First-principles data

Sr<sub>2</sub>(CN<sub>2</sub>)Cl<sub>2</sub> (space group C2/m), substitutional sulfur on the chlorine site; r²SCAN with HSE06 band edges; (+/0) charge transition level above the VBM: 0.28 eV; (+/0) charge transition level below the CBM: 5.19 eV; (0/-) charge transition level above the VBM: 1.34 eV; (0/-) charge transition level below the CBM: 4.12 eV
Ba<sub>2</sub>MgAs<sub>2</sub> (space group Cmc2<sub>1</sub>), substitutional lanthanum on the barium site, 4a site at (0, 0.04, 0); r²SCAN+rVV10 with HSE06 band edges; (+/0) charge transition level above the VBM: 1.44 eV; (+/0) charge transition level below the CBM: 0.02 eV
MgAgAs-type ScAuSn, substitutional antimony on the tin site; r²SCAN with HSE06 band edges; (+/0) charge transition level above the VBM: 0.29 eV; (+/0) charge transition level below the CBM: 0.02 eV
SrSi7N10 (space group Pc), N vacancy, site 2a at 0.63 0.13 0.3; DFT-HSE06 (remark: further charges may be stable); (-/2-) charge transition level above the VBM: 4.48 eV; (-/2-) charge transition level below the CBM: 0.84 eV; (2-/3-) charge transition level above the VBM: 4.78 eV; (2-/3-) charge transition level below the CBM: 0.55 eV
C<sub>12</sub>H<sub>6</sub>Li<sub>2</sub>O<sub>4</sub> (space group P2<sub>1</sub>/c), oxygen vacancy, site multiplicity 4, Wyckoff letter e, coordinates 0.1 0.67 0.57; DD-RSH-CAM; (2+/+) charge transition level above the VBM: 0.43 eV; (2+/+) charge transition level below the CBM: 4.06 eV; (+/0) charge transition level above the VBM: 2.40 eV; (+/0) charge transition level below the CBM: 2.10 eV
Cd4BeS5 (space group I-4), S on Cd's site; DD-RSH-CAM; (+/0) charge transition level above the VBM: 0.97 eV; (+/0) charge transition level below the CBM: 2.17 eV; (0/2-) charge transition level above the VBM: 2.44 eV; (0/2-) charge transition level below the CBM: 0.70 eV
In<sub>4</sub>AsP<sub>3</sub> (space group P-43m), substitutional germanium on the phosphorus site; r²SCAN+rVV10 with HSE06 band edges; (0/-) charge transition level above the VBM: 0.20 eV; (0/-) charge transition level below the CBM: 0.94 eV
alpha-Al2O3 (space group R-3c), C on Al's site next to Ge on Al's site; DFT-r2SCAN (remark: C_Al–Ge_Al(-4) can rearrange into a lower defect; C_Al–Ge_Al(-4) has rearranged away from the named sites; the host may rearrange around C_Al–Ge_Al(-4); C_Al–Ge_Al(-4) may not be converged; C_Al–Ge_Al(-6) has rearranged away from the named sites; some electrons of C_Al–Ge_Al(-6) may be the host's own; C_Al–Ge_Al(-6) may not be converged); (4-/6-) charge transition level above the VBM: 6.76 eV